- antipolar Pbca-ZrO2 with 9.38% of the host cations replaced by beryllium and 4.69% of the oxygen sites left vacant to compensate, stress-free, one quasi-random Zr29Be3O61 cell: r2SCAN+rVV10 effective coordination number of Be 3.0, mean bond length around Be 1.562 angstrom, effective coordination number of Zr 6.5, mean bond length around Zr 2.136 angstrom, effective coordination number of O 3.0, mean bond length around O 2.053 angstrom
- a (110) superlattice of rock-salt MgO and BeO, 1 and 1 cation planes in turn, stress-free, space group P21: r2SCAN+rVV10 (remark: not checked against measurements; the rock-salt cell is probably only metastable) effective coordination number of Be 3, largest Be displacement magnitude u_max from ideal positions 0.78 angstrom, largest O displacement magnitude u_max from ideal positions 0.27 angstrom
- vacancy-compensated Be-doped Pca2₁ HfO2, Be on 3.12% of cation sites and vacancies on 1.56% of O sites, (111) film at +2% biaxial strain, one quasi-random Hf31BeO63 cell: r2SCAN+rVV10 effective coordination number of Be 3.0, mean bond length around Be 1.563 angstrom, effective coordination number of Hf 6.5, mean bond length around Hf 2.132 angstrom, effective coordination number of O 3.2, mean bond length around O 2.108 angstrom
- rock-salt MgO with 2 Be for Mg in 16 formula units, lowest arrangement found, stress-free, space group Cc: r2SCAN+rVV10 (remark: not checked against measurements) effective coordination number of Be 3, largest Be displacement magnitude u_max from ideal positions 0.65 angstrom, largest O displacement magnitude u_max from ideal positions 0.21 angstrom
- wurtzite BeO with Zn on 16.7% of the cation sites, stress-free, one quasi-random Be40Zn8O48 cell: r2SCAN+rVV10 effective coordination number of Be 4.0, mean bond length around Be 1.660 angstrom, effective coordination number of Zn 4.0, mean bond length around Zn 1.908 angstrom, effective coordination number of O 3.7, mean bond length around O 1.675 angstrom
- anatase TiO2 with 1 Ti replaced by Be plus 1 Be interstitial per 8 f.u., lowest arrangement found, stress-free, space group P1: r2SCAN+rVV10 (remark: not checked against measurements) effective coordination number of Be 3, largest O displacement magnitude u_max from ideal positions 0.56 angstrom
- rutile TiO2 with 1 Be_Ti and 1 V_O per 12-f.u. cell, lowest arrangement found, stress-free, space group P1: r2SCAN+rVV10 (remark: not checked against measurements) effective coordination number of Be 3, largest Be displacement magnitude u_max from ideal positions 0.88 angstrom, largest O displacement magnitude u_max from ideal positions 0.20 angstrom
- monoclinic (P21/c) HfO2 with Be on 9.38% of the cation sites and compensating vacancies on 4.69% of the O sites, stress-free, one quasi-random Hf29Be3O61 cell: r2SCAN+rVV10 effective coordination number of Be 3.0, mean bond length around Be 1.553 angstrom, effective coordination number of Hf 6.5, mean bond length around Hf 2.116 angstrom, effective coordination number of O 3.0, mean bond length around O 2.037 angstrom
- wz-BeO with a cation-site Mg concentration of 41.7%, stress-free, one quasi-random Be28Mg20O48 cell: r2SCAN+rVV10 effective coordination number of Be 3.8, mean bond length around Be 1.666 angstrom, effective coordination number of Mg 4.0, mean bond length around Mg 1.937 angstrom, effective coordination number of O 3.2, mean bond length around O 1.724 angstrom
- antipolar orthorhombic (Pbca) Hf0.5Zr0.5O2 with Be on 9.38% of the cation sites and compensating vacancies on 4.69% of the O sites, stress-free, one quasi-random Zr15Hf14Be3O61 cell: r2SCAN+rVV10 effective coordination number of Be 3.0, mean bond length around Be 1.563 angstrom, effective coordination number of Hf 6.5, mean bond length around Hf 2.116 angstrom, effective coordination number of Zr 6.6, mean bond length around Zr 2.141 angstrom
- P21/c monoclinic phase of HfO2 with Be dopants at 3.12% of cation sites and charge-neutralizing O vacancies at 1.56% of sites, stress-free, one quasi-random Hf31BeO63 cell: r2SCAN+rVV10 effective coordination number of Be 3.0, mean bond length around Be 1.574 angstrom, effective coordination number of Hf 6.6, mean bond length around Hf 2.122 angstrom, effective coordination number of O 3.3, mean bond length around O 2.095 angstrom
- polar orthorhombic (Pca21) ZrO2 with Be on 3.12% of the cation sites and compensating vacancies on 1.56% of the O sites, (111) film at +2% biaxial strain, one quasi-random Zr31BeO63 cell: r2SCAN+rVV10 effective coordination number of Be 3.0, mean bond length around Be 1.560 angstrom, effective coordination number of Zr 6.5, mean bond length around Zr 2.144 angstrom, effective coordination number of O 3.2, mean bond length around O 2.119 angstrom